DFT results

Q: What does r2SCAN meta-GGA give for a (001) slab of V2CoSe4 [C2/m] (top layer Se, then a half-occupied layer of Co and V)?
A: The surface energy γ is 0.7 J m-2.

Task: estimate the r2SCAN meta-GGA result for a (010) slab of Sr13Si14O [C2/m] (top layer Sr13Si14O, then Sr13Si14O).
Answer: surface energy γ 0.9 J m-2

Task: estimate the r2SCAN meta-GGA result for the (110) surface of TcAl6 [Cmcm] (ending in Al over 2 Al).
Answer: surface energy γ 1.5 J m-2

Task: estimate the r2SCAN meta-GGA result for the (130) surface of Sc6InS4 [Cmcm] (ending in half a plane of In over Sc).
Answer: surface energy γ 0.8 J m-2

Q: What does r2SCAN meta-GGA give for a (10-12) slab of Al2ErGe2 [P-3m1] (top layer Ge, then Al)?
A: The surface energy γ is 0.7 J m-2.

Task: estimate the r2SCAN+U result for a (010) slab of NiBF5 [C2/c] (top layer 2 F, then B).
Answer: surface energy γ 0.4 J m-2

Task: estimate the r2SCAN meta-GGA result for the (100) surface of Sc5Ge4 [Pnma] (ending in Ge over 2 Sc and 2 Sc).
Answer: surface energy γ 1.4 J m-2

Q: What does r2SCAN meta-GGA give for the (102) surface of V6O11 [P-1] (ending in V2O2 over O)?
A: The surface energy γ is 1.1 J m-2.

Q: What does r2SCAN meta-GGA give for a (101) slab of ZnMg4Ba [Pmma] (top layer a half-occupied layer of Mg, then Ba)?
A: The surface energy γ is 0.7 J m-2.

Q: What does r2SCAN meta-GGA give for a (100) slab of ZnIr4Sc3 [P4/mmm] (top layer a half-occupied layer of Ir, then Sc3Zn)?
A: The surface energy γ is 2.4 J m-2.

Task: estimate the r2SCAN meta-GGA result for a (100) slab of KClO3 [Pnma] (top layer O, then Cl).
Answer: surface energy γ 0.1 J m-2

Q: What does r2SCAN meta-GGA give for a (10-1) slab of NbBaF7 [P21/m] (top layer F, then 2 F, F, Nb, Ba and 2 F)?
A: The surface energy γ is 0.4 J m-2.

Task: estimate the r2SCAN meta-GGA result for the (010) surface of In2Si2O7 [C2/m] (ending in In over 2 O).
Answer: surface energy γ 1.4 J m-2

Q: What does r2SCAN meta-GGA give for a (0001) slab of SrB2S4 [R-3] (top layer Sr, then 3 S)?
A: The surface energy γ is 0.2 J m-2.

Task: estimate the r2SCAN meta-GGA result for the (001) surface of NbP2S8 [P-4n2] (ending in S over 2 S, P and S).
Answer: surface energy γ 0.2 J m-2

Q: What does r2SCAN meta-GGA give for a (110) slab of CaNb2O21P6 [C2/m] (top layer 2 O (out of 3 O), then O (out of 3 O) and 2 P)?
A: The surface energy γ is 0.7 J m-2.